Calculated properties

| compound | method | remark | result |
|---|---|---|---|
| gas-phase reaction Mo((CH3)3CN)2Cl2 → Mo((CH3)3CN)2Cl + Cl | r²SCAN+rVV10//PBE0-D3(BJ) | not checked against measurements | molar reaction enthalpy at 298 K 422.4 kJ/mol |
| the gas-phase addition MoOCl3 + NH3 → Mo(NH2)(OH)Cl3 | ωB97M-V//ωB97X-D3(BJ) | not checked against measurements | ΔH of reaction at 298 K -2.9 kJ/mol; ΔGr at 1 bar and 100 °C 57.3 kJ/mol; ΔGr at 1 bar and 200 °C 72.8 kJ/mol; ΔGr at 1 bar and 300 °C 87.9 kJ/mol; ΔGr at 1 bar and 400 °C 102.7 kJ/mol |